DFT results

| Formula | Space group | Case | Functional | Remark | Result |
|---|---|---|---|---|---|
| AgKMgS₂ | P2/c | - | SevenNet-l3i5 (machine-learned potential) | without LO-TO splitting | top zone-centre optical mode 342 cm⁻¹ |
| Si4C3Ge | P-43m | at 16 GPa | HSE06 | - | theoretical bandgap energy 0.0 eV |
| PdRhTi₄ | P4/mmm | (001) in-plane biaxial strain of -1% | OFR2 | - | near-Fermi-level density of states (DOS, window half-width ≈ 0.2 eV) 0.635 states/eV per atom; E_strained − E_unstrained 2.016 meV/atom; mean in-plane stress σ∥ (positive = tensile) -1.744 GPa |
| MgPb2SnS4 | P2/m | +1.2% uniaxial strain along [100] | r2SCAN | - | frequency of the lowest Γ-point optical mode (negative values denote imaginary frequencies) 29.17 cm⁻¹ |
| Ca2HfNbN4 | P2/m | - | HSE06 | - | near-Fermi-level density of states (DOS, window half-width ≈ 0.2 eV) 0.179 states/eV per atom |
| Cu₂RuW | Amm2 | - | HSE03+SOC | - | theoretical bandgap energy 0.0 eV |
| ordered Rb₀.₅K₀.₅Br | R3̄m | - | GW (G0W0@r²SCAN) | - | theoretical bandgap energy 7.2 eV |
| GeHfO₈Zr₂ | P4̄2m | - | PBEsol | - | total (electronic + ionic) dielectric constant 21 |